Simulation summary

reaction Mo(CH2CHCH2)Cp(CO)2* → Mo(cyclo[CCHCHCHCH])(CH2CHCH2)(CO)2* + H* on Mo(111) by rev-vdW-DF2 (remark: this method missed its lab check) → energy of the transition state relative to the gas-phase reactant -4.29 eV
H_i defect in amorphous In-Sn-Zn oxide, cation ratio In:Sn:Zn = 3:1:2 by HSE06 (remark: a learned potential made the glass; not checked against measurements; the RPA puts such levels lower in energy) → standard deviation over sites of the transition level (+1/-1, counting only the hydride at -1) 0.18 eV
the reaction cyclo[CCHCH2CH2CHCHCH2CH]* + O* → cyclo[CCH2CH2CHCCHCH2CH]* + OH* on Pt(111) by RPBE//rev-vdW-DF2 → activation barrier from the separately adsorbed reactants 1.38 eV
amorphous ternary oxide containing indium and gallium in a mole ratio of 3 to 1, O atom (bonded to 2 In and 1 Ga at 1.89 to 2.20 Å), melt-quench model no. 8, without defects by HSE06 on r2SCAN geometries (remark: such values missed their lab check; a learned potential made the glass) → quadrupole coupling C_Q of ¹⁷O 5.09 MHz
m-hafnium dioxide, substitutional Bi on the Hf site (Bi_Hf), charge 0, spin 1/2, about C1 symmetry, nucleus: O with 3 Hf at 2.15 to 2.22 Å, 1 Bi at 2.26 Å and 1 O at 2.47 Å, 2.26 Å from the atom with the most spin by HSE06 (remark: this charge is never the stable one) → principal ¹⁷O hyperfine value (smallest in size) -36.4 MHz, principal ¹⁷O hyperfine value (middle in size) -36.5 MHz, principal ¹⁷O hyperfine value (largest in size) -104 MHz, core-polarization part of the isotropic ¹⁷O hyperfine coupling 18.6 MHz
H-terminated Si(111) with an additional 1.7 H per nm², recoil ejection of H from the surface, outermost H atom with 1 H-Si bond to the surface, recoil along the outward surface normal, 1.15 nm² cell, 0 K by r2SCAN molecular dynamics (remark: not checked against measurements) → outward kinetic energy left to the H once it has escaped (estimated after a recoil of 3.591 eV) 0.08 eV, outward kinetic energy left to the H once it has escaped (estimated after a recoil of 5.133 eV) 1.65 eV
HfO2 in the tetragonal P42/nmc phase with 3.12% silicon and 3.12% cerium substitution on the cation sublattice, stress-free, Hf30SiCeO64 SQS supercell, one configuration by r2SCAN+rVV10 (remark: the tetragonal cell is distorted, and is tetragonal only on average) → density 10.193 g/cm³, effective polar phonon frequency 251 cm-1
α-cristobalite SiO2(101) with 4.9 single silanols per nm², C atom (in C8H21HfN2S; bonded to 3 H and C; one of 4 alike) of the adsorbed product of the step O-Hf(NEt2)3* + H2S → O-Hf(NEt2)2(SH)* + HNEt2 (earlier: Hf(NEt2)4 binds at O-H and loses NEt2 as HNEt2), coverage 0.61 per nm² by r2SCAN ΔSCF on r2SCAN+rVV10 geometries (remark: its lab check passed, but had no case like this; the product may have lower forms) → core-level C 1s binding energy (from the vacuum level of the adsorbate-free surface, calibrated to one measured line) 289.84 eV